Calculated properties

Formula, Case, Functional, Remark, "Fraction of drift momentum lost in surface scattering, 1 - p (0 if specular)", (ρ − ρ_bulk)·d per surface of a thick film [μΩ cm nm]
fcc Cu(100) dosed at random with Cl to 3.9 atoms/nm² and then annealed, "mean of 2 samples, 102 Å² surface cell", LAK + Boltzmann transport, the same calculation in r2SCAN missed its lab check; the samples are probably one ordered structure, 0.543, 6.19